fluorinated ($\bar{1}$11) surface of monoclinic HfO$_2$ with 18.3 F atoms per nm², surface F atom (bonded to 2 Hf; 1.4 Å below the adsorbate-free surface's top heavy atom) beside intact adsorbed Hf(NEtMe)4, coverage 0.76 per nm² | PBEsol ΔSCF on r2SCAN+rVV10 geometries (remark: its lab check passed, but had no case like this; the surface is metastable, as it has a lower form; a bond of the surface opens) | F 1s BE (vs. E$_{vac}$ of the adsorbate-free surface, one-point calibration to experiment) 692.76 eV
GaN(0001) with its top Ga layer fully capped by OH and H$_2$O in a 3:1 ratio, F atom (in F6Mo; bonded to Mo; accepting an H bond from O; one of 4 alike) of reacted MoF6 (turned into F6MoO (with O from the slab, on Ga)), coverage 0.95 per nm² | r2SCAN ΔSCF on r2SCAN+rVV10 geometries (remark: its lab check passed, but had no case like this; the slab has an unscreened polarization field; the surface is metastable, as it has a lower form; the slab's own field lowers the top's lines by roughly 0.2 eV against the substrate's; other products may be lower) | F 1s BE (vs. E$_{vac}$ of the adsorbate-free surface, one-point calibration to experiment) 689.86 eV
fluorinated wurtzite ZnO(10$\bar{1}$0) with 11.9 F per nm², F atom (in ClF; bonded to Cl) of reacted ClF3 (split into ClF2 (on O and Zn) and F (on Zn)), coverage 0.75 per nm² | r2SCAN ΔSCF on r2SCAN+rVV10 geometries (remark: its lab check passed, but had no case like this; the surface is metastable, as it has a lower form; other products may be lower; less sure, as electrons probably drifted into a level that the hole pulls down) | F 1s BE (vs. E$_{vac}$ of the adsorbate-free surface, one-point calibration to experiment) 692.77 eV
(2×1)-reconstructed Si(100) surface with each dimer atom capped by one F, surface F atom (bonded to Si, and to Zr of the adsorbate; 0.1 Å above the adsorbate-free surface's top heavy atom) beside intact adsorbed Zr(NMe2)4, coverage 0.85 per nm² | PBEsol ΔSCF on r2SCAN+rVV10 geometries (remark: its lab check passed, but had no case like this; at best metastable, as a reacted form is lower) | F 1s BE (vs. E$_{vac}$ of the adsorbate-free surface, one-point calibration to experiment) 690.49 eV